DFT results

Calculations on Ge5Se8Sn3 (space group Cm) (Cm ordering, 25% unlike pairs) with HSE06 (remark: doubtful: it includes the strain energy of another functional's geometry) yield an energy difference ΔE with respect to the Cm arrangement having 75% dissimilar-atom pairs of 2.836 meV/atom.